First-principles data

orthorhombic Ni3Cd2Sn(010) surface [Fmm2, No. 42], slab: large | RPBE (remark: relaxed again to a volume 9% larger than its try's) | Ead of H using RPBE: 0.66 eV
MgPd3Te4 [P-3m1], (10-10) surface, slab: large | RPBE | Ead of H using RPBE: 0.21 eV | ΔE_CO* (RPBE): -0.45 eV | RPBE-calculated ΔE_ads(H) − ΔE_ads(CO): 0.66 eV